unfunctionalized NiAl(110), ordered monolayer of the alkyne C20H38 (R-C≡CH → RCC* + ½ H2, R = octadecyl) | rev-vdW-DF2 (remark: this kind of calculation missed its lab check) | surface coverage giving the lowest energy per molecule, out of 3.46 and 4.33 4.33 molecules/nm²
clean monoclinic ZrO2(-111), ordered monolayer of the phosphonic acid C6H2F5O3P (R-PO(OH)2 → RPO3H* + H*, R = pentafluorophenyl, H* on a surface anion) | BEEF-vdW on rev-vdW-DF2 geometries (remark: this kind of calculation missed its lab check; at one density or more, protons moved, so the layer isn't quite the equation's product) | surface coverage giving the lowest energy per molecule, out of 2.25 and 3.38 2.25 molecules/nm²
unfunctionalized RuAl(110), ordered monolayer of the phosphonic acid C6H2F5O3P (R-PO(OH)2 → RPO3H* + ½ H2, R = pentafluorophenyl) | optB88-vdW on rev-vdW-DF2 geometries (remark: this kind of calculation missed its lab check; r2SCAN+rVV10's magnetism here may be an artefact) | molecular areal density of lowest energy per molecule (candidates 2.66, 3.19 and 3.99) 3.99 molecules/nm²
bare wurtzite ZnO(10-10), ordered monolayer of the carboxylic acid C12H22O2 (R-COOH → RCOO* + H*, R = undec-10-enyl, H* on a surface anion) | r²SCAN+rVV10 on rev-vdW-DF2 geometries (remark: this kind of calculation missed its lab check) | molecular areal density of lowest energy per molecule (candidates 2.98, 3.98 and 4.47) 2.98 molecules/nm²